{"compound": "C13H8BrI2NO", "space_group": "P-1", "method": "r2SCAN+rVV10", "hole effective mass at 9° from the normal to the ac plane [m_e]": 1.2, "hole effective mass at 7 degrees from the crystallographic a direction [m_e]": 5.2}
{"compound": "C6H16Br4CuN2", "space_group": "P-1, #2", "method": "r2SCAN+rVV10", "hole effective mass at 7 degrees from the crystallographic a direction [m_e]": 2.7, "hole effective mass at 7° from the b axis [m_e]": 3.5}
{"compound": "C24H12", "space_group": "P21/c", "method": "r2SCAN+rVV10", "m_h* (∥ b) [m_e]": 1.5, "m_h* (∥ a) [m_e]": 28}
{"compound": "H6 Ir1 Li1 Na2", "space_group": "P-3m1, #164", "method": "r²SCAN", "m_h (∥ ab) [m_e]": 11, "hole effective mass along c [m_e]": 21}